DFT results

GaN/SiO$_{2}$ heterostructure formed on the polar surfaces of GaN, Ga atom (bonded to 3 N at 1.85 to 1.87 Å; 0.0 Å from the defect's centre; 1.1 Å into the GaN from the interface at the Ga face (0001) of GaN) at a Ga dangling bond (backed by three N) (charge +1; 1.1 Å into the GaN from the interface at the Ga face (0001) of GaN) in a stack by r²SCAN ΔSCF on HSE06 geometries (remark: atoms' shifts narrowly missed their lab check; one small model of the interface) => Ga 2p XPS peak shift towards higher binding energy from the mean peak position inside defect-free GaN 1.27 eV
indium gallium oxide (amorphous, 1 In per 5 Ga), metal with a share of the trapped electrons at interstitial H (charge -1; with two electrons trapped on metals) by LAK ΔSCF on r²SCAN geometries (remark: not checked against measurements; a learned potential made the glass; without the cell's charged background, about 0.2 eV higher per unit of positive charge; some sites may ionize in a larger cell; some sites aren't minima in HSE06; most sites include a lasting rearrangement of the glass; most sites are probably less stable than at charge +1) => mean Ga 2p core-level binding-energy shift over 35 Ga sites (relative to the Ga mean in the defect-free film) -0.54 eV, lowest Ga 2p chemical shift from the mean gallium binding energy in the defect-free film (35 sites where the atom is gallium) -1.42 eV, XPS binding-energy shift of Ga 2p from the gallium average in the defect-free film (highest value among 35 sites where the probed atom is Ga) -0.06 eV, Ga 2p core-level shift (CLS) averaged over the 32 sites with 3 O as bonded neighbours and referenced to the mean Ga binding energy in the defect-free film -0.56 eV, Ga 2p core-level shift (CLS) averaged over the 3 sites with 4 O as bonded neighbours and referenced to the mean Ga binding energy in the defect-free film -0.37 eV
a-In–Ga–Zn–O with cation ratio In:Ga:Zn = 3:1:1, Ga atom (neighbours O at 1.86, 1.88, 1.95, 1.97 and 2.12 Å; nearest metal In at 2.97 Å; 2.2 Å from the defect) at an O vacancy (charge +2; the missing O was bonded to 1 In and 2 Ga; nearest metals Ga at 2.1 Å, Ga at 2.2 Å, In at 2.8 Å, In at 3.4 Å and In at 3.5 Å) by LAK ΔSCF on r²SCAN geometries (remark: not checked against measurements; a learned potential made the glass; without the cell's charged background, about 0.2 eV higher per unit of positive charge) => Ga 2p BE shift vs. mean Ga BE of the defect-free film 0.14 eV
a-In–Ga–Zn–O with cation ratio In:Ga:Zn = 4:2:3, Ga atom (neighbours O at 1.84, 1.86 and 1.89 Å; H at 1.52 Å; nearest metal In at 3.05 Å; 1.52 Å from the defect) at an O vacancy with one H 2.2 Å away (charge -1; as H on metal; the missing O was bonded to 2 In and 2 Ga; the metals nearest to the vacant site are In at 1.5 Å, Zn at 1.7 Å, In at 2.3 Å, Ga at 2.8 Å and Ga at 3.7 Å) by r²SCAN ΔSCF (remark: not checked against measurements; a learned potential made the glass; metals trap two of the electrons, and in HSE06 such forms are almost never as stable as charge +1; without the cell's charged background, about 0.2 eV higher per unit of positive charge) => Ga 2p BE shift vs. mean Ga BE of the defect-free film -0.08 eV
Al$_{0.25}$Ga$_{0.75}$N grown pseudomorphically on GaN(0001), Ga atom (bonded to 1 H at 1.83 Å and 4 N at 1.97 to 2.02 Å; bonded to the added H; 3.5 Å into the GaN from the interface at the Ga face (0001) of GaN) at interstitial H (charge -1; 2.9 Å into the GaN from the interface at the Ga face (0001) of GaN) in a stack by r²SCAN ΔSCF on HSE06 geometries (remark: atoms' shifts narrowly missed their lab check; one small model of the interface; the alloy is an ordered stand-in) => Ga 2p XPS peak shift towards higher binding energy from the mean peak position inside defect-free GaN -0.67 eV
a-In–Ga–Zn–O with cation ratio In:Ga:Zn = 1:3:2, Ga atom (neighbours O at 1.82, 1.82, 1.83 and 1.84 Å; nearest metal Ga at 2.81 Å; 2.44 Å from the defect) at interstitial H (charge +1; as a hydroxyl; nearest metals Ga at 2.4 Å, Zn at 2.6 Å, Ga at 2.7 Å, Ga at 2.9 Å and Zn at 3.0 Å) by r²SCAN ΔSCF (remark: not checked against measurements; a learned potential made the glass; without the cell's charged background, about 0.2 eV higher per unit of positive charge) => Ga 2p BE shift vs. mean Ga BE of the defect-free film 0.46 eV
gallium zinc oxide (amorphous, 5 Ga per 1 Zn), Ga atom (with a share of the trapped electrons; neighbours O at 1.90, 1.93 and 2.05 Å; nearest metal Ga at 2.49 Å; 1.74 Å from the defect) at an O vacancy (charge 0; the missing O was bonded to 3 Ga; nearest metals Ga at 1.5 Å, Ga at 1.7 Å, Ga at 2.4 Å, Ga at 3.1 Å and Ga at 3.4 Å) by LAK ΔSCF on r²SCAN geometries (remark: not checked against measurements; a learned potential made the glass) => Ga 2p BE shift vs. mean Ga BE of the defect-free film -0.26 eV
amorphous Ga-Zn oxide (Ga:Zn = 1:1), nearest metal to an H on metal at an O vacancy holding two H (charge 0) by HSE06 ΔSCF on r²SCAN geometries (remark: not checked against measurements; a learned potential made the glass; some sites include a lasting rearrangement of the glass) => mean Ga 2p core-level binding-energy shift over 9 Ga sites (relative to the Ga mean in the defect-free film) -0.02 eV, lowest Ga 2p chemical shift from the mean gallium binding energy in the defect-free film (9 sites where the atom is gallium) -0.64 eV, XPS binding-energy shift of Ga 2p from the gallium average in the defect-free film (highest value among 9 sites where the probed atom is Ga) 0.40 eV, dispersion (1 s.d.) of gallium 2p core-level shifts among the 9 such sites occupied by gallium 0.37 eV, Ga 2p core-level binding energy shift relative to the Ga average in the defect-free film, averaged over the 6 sites bonded to 3 O and 1 H -0.15 eV, Ga 2p core-level binding energy shift relative to the Ga average in the defect-free film, averaged over the 3 sites bonded to 4 O and 1 H 0.24 eV